DFT results

* BaZn2O3 in Cmc21, No. 36, temperature: 600: self-consistent phonons (a learned potential corrected by r2SCAN, on DFT's structure as the potential relaxed it when warm) static frequency of the softest supercell mode at 600 K from SCPH with an r2SCAN-corrected MLIP -8 1/cm, SCPH static frequency of the lowest cell-doubling phonon at 600 K with an r2SCAN-corrected MLIP -8 1/cm, static frequency of the lowest Γ-point optical phonon at 600 K from SCPH with an r2SCAN-corrected potential 62 1/cm, degree of anharmonicity at 600 K (SCPH, machine-learned potential corrected to r2SCAN) 0.363, volume at 600 K from SCPH with an r2SCAN-corrected machine-learned potential 15.11 Å³/atom, vibrational free energy F_vib at T = 600 K (SCPH, r²SCAN-corrected ML potential) -99.4 meV atom⁻¹